r²SCAN predicts that Al3AsSb2 (space group I-4m2) has a formation energy of -0.35 eV atom⁻¹.